Calculated properties

[harmonic transition-state theory on r2SCAN+rVV10//rev-vdW-DF2] CH₃C* → CH₃* + C* on the Mo/Si-terminated (110) facet of tetragonal MoSi₂ (remark: the same calculation in rev-vdW-DF2 missed its lab check on barriers): base-10 logarithm of the forward reaction rate constant in s⁻¹ at 200 °C = -6.9, base-10 logarithm of the forward reaction rate constant in s⁻¹ at 300 °C = -3.5, base-10 logarithm of the forward reaction rate constant in s⁻¹ at 400 °C = -1.1, log10 of the reverse rate constant in s⁻¹ at 300 °C, per site at unit coverages = 4.0
[harmonic transition-state theory on rev-vdW-DF2] AlBr₂I* dissociation to AlBrI* + Br* on the (110) face of Al-terminated D0₂₃ (ZrAl3-type) ZrAl₃ (remark: this method missed its lab check on barriers): base-10 logarithm of the forward reaction rate constant in s⁻¹ at 200 °C = 12.2, base-10 logarithm of the forward reaction rate constant in s⁻¹ at 300 °C = 12.3, base-10 logarithm of the forward reaction rate constant in s⁻¹ at 400 °C = 12.3, log10 of the reverse rate constant in s⁻¹ at 300 °C, per site at unit coverages = 10.9, log10 of the reactive sticking coefficient at 300 °C = 0.0
[harmonic transition-state theory on r2SCAN+rVV10//rev-vdW-DF2] CCCHO* → HCO* + C2* on Ir(100) (remark: the same calculation in rev-vdW-DF2 missed its lab check on barriers): base-10 logarithm of the forward reaction rate constant in s⁻¹ at 200 °C = 3.4, base-10 logarithm of the forward reaction rate constant in s⁻¹ at 300 °C = 5.1, base-10 logarithm of the forward reaction rate constant in s⁻¹ at 400 °C = 6.4, log10 of the reverse rate constant in s⁻¹ at 300 °C, per site at unit coverages = 5.7
[harmonic transition-state theory on r2SCAN+rVV10//rev-vdW-DF2] reaction CO* → C* + O* on Si-terminated ZrSi2(021) (axes c < a < b) (remark: the same calculation in rev-vdW-DF2 missed its lab check on barriers): base-10 logarithm of the forward reaction rate constant in s⁻¹ at 200 °C = 2.3, base-10 logarithm of the forward reaction rate constant in s⁻¹ at 300 °C = 3.9, base-10 logarithm of the forward reaction rate constant in s⁻¹ at 400 °C = 5.1, log10 of the reverse rate constant in s⁻¹ at 300 °C, per site at unit coverages = -12.3, log10 of the reactive sticking coefficient at 300 °C = -2.3